Compound; Space group; System; Theory; Remark; Result; experiment
Ta2H; C2/m; -; DFT (r2SCAN); -; "density of states within about 0.2 eV of the Fermi energy 0.499 states/eV per atom; average v_F 5.649 10⁵ m/s"; -
Ga4Br7; R-3m; +1.5% biaxial strain in the (0001) plane, other dimensions held; DFT (r2SCAN); -; "reciprocal of the direction-averaged inverse hole effective mass 2.851 m_e; total energy per atom referenced to zero strain 1.102 meV atom⁻¹; mean in-plane stress σ_∥ (positive = tensile) 0.469 GPa"; -
AlGa2As3; Imm2; +0.8% uniaxial strain along [010]; PBE+D3; -; calculated minimum direct band gap 0.716 eV; -
RhMnBa3O6; C2/c; -; DFT (r2SCAN); -; maximum site-projected spin moment 3.760 μB; -
Ga3N2As; P3m1; +1% biaxial strain in the (0001) plane, other dimensions held; MS2; -; density of states within about 0.2 eV of the Fermi energy 0.098 states/eV per atom; -
Ba2SnTiO6; Amm2; +1.5% uniaxial strain along [001]; rigid-ion Morse (force field); doubtful; volume 13.5 Å³/atom; -
Al4Ga3P2As5; Cm; -; HSE06@PBE; -; calculated energy gap 2.07 eV; -
L10 VIr; P4/mmm; +1.5% biaxial strain in the (001) plane, other dimensions held; DFT (PBEsol); doubtful; total energy per atom referenced to zero strain 11.42 meV atom⁻¹; -
AlSc3O6; R3; -; BLYP; doubtful; reciprocal of the direction-averaged inverse hole effective mass 1.374 m_e; -
LiTi2Cr6O13; R-3; -; PBE+U; -; maximum site-projected spin moment 3.100 μB; -
SiO2; P6422; -; PBE0@PBE; -; calculated energy gap 8.14 eV; SiO2 (amorphous, fused silica): band gap = 9.0 eV (298 K)
t-HfO2; -; +1.6% biaxial strain in the (001) plane; DFT (PBEsol); -; lattice strain Δd/d_0 of the (001) planes -0.603 %; -